Calculated properties

| Formula | Symmetry | System | Functional | Atomic volume [A^3/atom] |
|---|---|---|---|---|
| Ni5GaP | P4/mmm, tetragonal | (100) biaxial strain, ε = -1.6% | r2SCAN | 11.1 |
| Pd2Sn3 | P63/mmc | - | PBEsol | 21.1 |
| Al5Ga3P4As4 | P1 | -4.5% uniaxial strain along [100] | GFN1-xTB (tight binding) | 17.6 |
| CdCr2GeO6 | R3 | - | PBEsol | 10.3 |